Calculated properties

When 1T-SnSe2 (P-3m1) is calculated with SevenNet-l3i5+D3(BJ) (machine-learned potential), the VRH shear modulus G is 15.18 GPa, the polycrystalline Young's modulus (Hill) is 38.94 GPa, the elastic stiffness constant C11 is 81.51 GPa, the elastic stiffness constant C12 is 32.58 GPa, the elastic stiffness constant C13 is 16.79 GPa and the elastic stiffness constant C33 is 25.65 GPa.